orthorhombic black P, +4.5% shear deformation between [100] and [001] / rVV10 / density of states within about 0.2 eV of the Fermi energy 0.032 states/eV per atom / strain energy 6.833 meV per atom / shear stress τ 2.370 GPa
ZnAu2Pt (Cmm2, No. 35) / GGA-PBEsol / density of states within about 0.4 eV of the Fermi energy 0.301 states/eV per atom